First-principles data

At the HISS level, Sn on Hf's site next to a vacancy of O in monoclinic HfO2 (P21/c) (on the O site with 3 Hf neighbours at a mean 2.08 Å, net spin 0 μB at charge +2 and 1 μB at charge +1, in a metastable form at charge +2) (remark: one charge is never the lowest (negative U); from an extrapolated curve; such barriers missed their lab check, and real ones can be far lower) shows an Eb,n (classical, CC diagram, q = +2 before capture) of 0.28 eV.